| formula | symmetry | case | theory | remark | result |
|---|---|---|---|---|---|
| Ni interstitial in a-SiBCN with 8% H | - | ground-state site in each structural model, averaged over models | r2SCAN+rVV10 on r2SCAN geometries | not checked against measurements; the glass is a bond-switching model; the guest binds to a flaw of the glass in some cells; charge or spin leaves the guest in some cells | transition level ε(+1/0) measured from the VBM 0.92 eV |
| pristine ruthenium (0001) substrate | - | C atom (bonded to 2 H, N and C; C-N 1.45 Å, C-C 1.53 Å) of intact adsorbed Zr(NEtMe)4, adsorbate coverage of 0.63 per nm² | RPBE ΔSCF on r2SCAN+rVV10 geometries | not checked against measurements; the hole is probably overscreened in this small cell; a charge-transfer final state, so the main line may lie higher | core-level C 1s binding-energy shift (relative to C bonded to 2 H, N and C in gaseous Zr(NEtMe)4, after adding the adsorbate-free surface's work function) 0.22 eV |
| 4H-SiC | - | beryllium incorporated on the silicon sublattice neighboring scandium incorporated on the silicon sublattice, 4H host, defect of charge -1 at the Si site having 4 C atoms between 1.88 and 1.89 Å away | DFT (r2SCAN) | HSE06 may give another structure | Bader charge of one C atom 1.4 Å from the defect center -2.17 e; average Bader charge of 2 C atoms 2.4 Å from the defect center -2.76 e; average Bader charge of 2 C atoms 2.6 Å from the defect center -2.61 e; Bader charge of one Si atom 2.6 Å from the defect center 2.75 e; average Bader charge of 2 Si atoms 2.7 Å from the defect center 2.71 e; Bader charge of one C atom 3.2 Å from the defect center -2.24 e |
| Cu | Fm-3m | randomly placed Pt atoms on Cu sites, 2.9 per 100 lattice sites, atoms at rest, averaged over directions | LDA + Kubo-Greenwood on PBEsol geometries | spin-orbit coupling, which is left out, would probably raise it | residual resistivity ρ<sub>0</sub> 4.2 uOhm cm; ratio of residual resistivity ρ<sub>0</sub> to defect content 1.5 μΩ cm per % of sites |
| (0001) face of beta-Si<sub>3</sub>N<sub>4</sub> bearing 6.0 NH<sub>2</sub> and 6.0 NH species per square nanometre | - | C atom (in a molecule with no bond to the surface; bonded to 2 H and 2 C) of intact adsorbed (3-aminopropyl)triethoxysilane, adsorbate coverage of 0.67 per nm² | r2SCAN on r2SCAN+rVV10 geometries | - | atoms-in-molecules (AIM) charge on C in the ground state 0.03 e; QTAIM charge of C in the presence of the core hole, including the hole's charge -1.07 e; number of electrons gained by the adsorbate on core-hole formation from Bader analysis, which overestimates the charge transfer 0.07 |
| polar orthorhombic (Pca21) Hf0.25Zr0.75O2 with Ba on 3.12% of the cation sites and compensating vacancies on 1.56% of the O sites | - | stress-free, one quasi-random Zr24Hf7BaO63 cell, uniform polarization reversal with the polar and spacer layers swapping roles | DFT (r2SCAN) | not checked against measurements | polarisation switching barrier 56.9 meV per formula unit; energy of the switched state relative to the initial state, with the dopant sites unchanged 24.6 meV per formula unit; half of the polarisation reversal 2P_s along the c-axis 46.6 μC/cm2 |
| gaseous La(OMe)3 | - | name: trimethoxolanthanum | binary-encounter-Bethe (BEB) theory on Hartree-Fock orbitals with an ωB97M-V threshold | not checked against measurements | electron-impact TICS at 10 eV 0.257 Å²; electron-impact TICS at 12 eV 1.24 Å²; electron-impact TICS at 15 eV 2.97 Å²; electron-impact TICS at 20 eV 6.78 Å² |
| wet-chemical oxidation of the Ge-H bond of GeH<sub>3</sub>-H by H<sub>2</sub>O<sub>2</sub> with added HF in aqueous solution | - | concerted oxidation pathway, 3 extra explicit waters, 1 mol L⁻¹ pre-associated etchant | ωB97M-V/C-PCM//B3LYP-D4 | this method missed its lab check; probably too high, as this functional overestimates saddles with a long O-O bond | ΔG(separated reactants → TS, 25 °C) for concerted formation of Ge–O and H–O and cleavage of Ge–H and O–O 162.1 kJ/mol |
| polar Pca2₁ ZrO<sub>2</sub> with cation-site fractions of 6.25% Ca and 12.5% Nb | - | zero external stress, random alloy modelled by one Zr<sub>26</sub>Nb<sub>4</sub>Ca<sub>2</sub>O<sub>64</sub> SQS | r2SCAN+rVV10 | - | cell volume normalized per cation site 33.90 Å^3; mean polar displacement of the anions from their fluorite sites 0.269 angstrom |
| ferroelectric orthorhombic HfO<sub>2</sub> | - | magnesium incorporated on the hafnium sublattice, M<sub>tot</sub> = 1 μ_B at q = +1, M<sub>tot</sub> = 0 μ_B at q = 0, metastable state at q = 0 | HISS | the same atoms are lower as another defect | ΔQ in the one-dimensional configuration coordinate diagram (+1/0) 3.24 amu^½ Å; largest atomic displacement between the +1 and 0 charge states 0.18 angstrom |
| NiF<sub>2</sub> surface with (110) orientation | - | reaction Ni(HCOO)* + F* + HCOOH(g) → Ni(HCOO)2* + HF(g) at a top Ni atom (originally bonded to 5 F), A = 1.20 nm² per surface cell | RPBE//r2SCAN+rVV10 | not checked against measurements | reaction energy of the ligand's uptake 0.25 eV |
| capacitor at V = 0 (film: wurtzite AlN (0001), both electrodes: NiSi<sub>2</sub> (001) with Ni termination) | - | 8 cation planes thick, fluorite-type NiSi2 strained to fit the film, abrupt single-domain model, polarized from bottom to top, with one N vacancy in the outermost layer at the bottom interface, one per 75 Å², neutral cell | r2SCAN+rVV10 | not checked against measurements; an electrode reconstructed | nearest Si-to-vacancy distance (relaxed) 2.98 angstrom; nearest Ni-to-vacancy distance (relaxed) 1.35 angstrom; nearest N-to-vacancy distance (relaxed) 2.96 angstrom; nearest Al-to-vacancy distance (relaxed) 1.79 angstrom |
| boundary diffusion of Cl along the Σ13 (510)[001] symmetric tilt GB in body-centered cubic Mo | - | - | DFT (PBEsol) | the same calculation in r2SCAN missed its lab check | E<sub>m</sub> of the Cl interstitial/interstitialcy along [001] 1.12 eV |
| clean (111) surface of silicon in its 2×2 adatom reconstruction | - | reaction GeH3SiH3(g) → GeH3* + SiH3* (dissociative adsorption; GeH3 goes to the Si adatom and SiH3 to the Si rest atom) at an adatom and the nearest rest atom (bare Si and bare Si), lateral cell area of 1.54 nm² | r2SCAN+rVV10 | - | zero-point vibrational energy (ZPVE) correction to the barrier height, measured from the adsorbed state -0.02 eV; ΔZPE of the transition state relative to the separated reactants -0.01 eV; change in zero-point energy on adsorption, before reaction 0.01 eV; zero-point vibrational energy (ZPVE) correction to the reaction energy of the product relative to the separated reactants 0.05 eV |
| fluorinated bixbyite In<sub>2</sub>O<sub>3</sub>(111), 3.4 bridge-bonded F per nm² | - | recoil ejection of InF from the surface, one trajectory at a recoil energy of 12.94 eV, collective outward-normal kick to InF including bridging ligands, 3 In-O, 2 In-F and 2 F-In surface bonds, In 1.50 Å below the highest atom, 1.78 nm² cell, 0 K | r2SCAN molecular dynamics | - | ejection angle from the surface normal as the InF<sub>3</sub> clears the surface 29 deg; in-plane centre-of-mass kinetic energy of the InF<sub>3</sub> group as it comes free 0.13 eV; rovibrational kinetic energy of InF<sub>3</sub> as it clears the surface 0.96 eV; kinetic energy of the substrate when the InF<sub>3</sub> group clears the surface 1.61 eV; Δr<sub>max</sub> of the slab atoms as the ejected InF<sub>3</sub> comes clear 1.40 angstrom |
| (101) face of alpha-cristobalite SiO<sub>2</sub> carrying 4.9 hydroxyls per square nanometre as single silanols | - | C atom (in C5O5W; bonded to O and W; C-O 1.14 Å, C-W 2.05 Å; one of 4 alike) of the adsorbed product of the step W(CO)6 → W(CO)5* + CO, adsorbate coverage of 0.61 per nm² | HSE06 ΔSCF on r2SCAN+rVV10 geometries | its lab check passed, but had no case like this; the product may have lower forms | C 1s core ionization energy (relative to the vacuum level of the surface with no adsorbate, calibrated using one experimental peak) 292.76 eV |
| amorphous Ga-Zn oxide (Ga:Zn = 5:1) | - | Ga atom (bonded to 5 O; 3.27 Å from the defect) at an O vacancy holding two H (charge 0; as two H on metals; the missing O was bonded to 3 Ga; nearest metals Ga at 1.9 Å, Ga at 2.1 Å, Ga at 2.6 Å, Ga at 3.0 Å and Ga at 3.4 Å) | DFT (r2SCAN) | not checked against measurements; a learned potential made the glass; with the core hole its sign may differ | initial-state Ga 1s core-level binding energy shift relative to the Ga average in the defect-free film -0.08 eV; initial-state gallium 1s core-electron binding energy minus that of the same atom without the defect 0.07 eV |
| hexagonal Re | P6<sub>3</sub>/mmc, no. 194 | beryllium at a substitutional site | optB86b-vdW on r2SCAN geometries | not checked against measurements | E<sub>sol</sub>(Be) vs. bulk Be 0.81 eV |
| product complex of the vapor-phase ligand redistribution RuF5 + BCl3 → RuClF4 + BCl2F | - | quartet state | ωB97X-D3(BJ) | - | ΔS with respect to the free reactants at 298 K and 1 bar -151.8 J/(mol K); Σq_Hirshfeld (atoms of reactant 1) -0.07 e; spin density summed over the first reactant's atoms 2.81 |
| amorphous multicomponent oxide with In, Ga and Zn cations in a mole ratio of 1:1:2 | - | O atom (bonded to 3 Zn; 3.35 Å from the defect) at interstitial H (charge -1; as H on metal; nearest metals Zn at 1.7 Å, Zn at 1.8 Å, Zn at 2.8 Å, Zn at 3.0 Å and In at 3.0 Å) | DFT (r2SCAN) | such values missed their lab check; a learned potential made the glass; usually not the lowest form at this charge | ¹⁷O quadrupole coupling constant (C_Q) 4.09 MHz; EFG asymmetry parameter η 0.21 |
| Fe on Zr's site in free-standing monolayer 1T-ZrSe2 | - | - | hybrid DFT (HSE06) | a carrier spreads over the cell; such sites, shapes and spins missed their lab check | distance from Fe to the nearest Se atom, charge state q = 0 2.63 angstrom; Bader charge of the Fe atom in charge state 0 1.24 e |
| amorphous ZrO<sub>2</sub> film on amorphous Al<sub>2</sub>O<sub>3</sub> | - | Al atom (bonded to 4 O at 1.72 to 2.08 Å; 1.8 Å from the defect's centre; 1.6 Å into the amorphous Al2O3 from the interface) at an O vacancy (charge 0; 2.0 Å into the amorphous Al2O3 from the interface) in a stack | HSE06 ΔSCF | atoms' shifts narrowly missed their lab check; one small model of the interface; the frozen core made Al's shifts 12% off in test molecules | Al 2p BE shift vs. the same atom without the defect -0.74 eV |
| cubic W | Pm-3n, no. 223 | vacancy-trapped carbon, energetically most favorable W site | RPBE on rescaled r2SCAN geometries | not checked against measurements | log10 of the vacancy concentration per host atom required to trap 50% of the C at 100 °C -23.1; log10 of the vacancy concentration per host atom required to trap 50% of the C at 400 °C -12.7; log10 of the vacancy concentration per host atom required to trap 50% of the C at 800 °C -8.0 |
| adsorbed Al(CH<sub>3</sub>)<sub>2</sub>Cl on CoAl(110) (mixed Al/Co termination, CO precoverage 6.6 nm⁻²) | - | lateral cell area: 0.91 nm² | rev-vdW-DF2 | this method missed its lab check on clean surfaces; an adsorbed state may be short-lived; it may split as it lands; it binds differently on the clean surface | ΔE<sub>ads</sub> relative to the clean surface (positive = weaker adsorption) 0.52 eV |